First-principles data

Compound & Space group & Case & Method & Result \\
\hline
α-Mg2V2O7 & P21/c & -2% uniaxial strain along [010] & r²SCAN & lowest q = 0 optical phonon frequency ν_opt (minus sign if imaginary) 116.0 cm⁻¹ \\
cubic Cs2ZrI6 & Fm-3m, cubic & - & PBEsol+SOC & calculated smallest direct gap 1.492 eV \\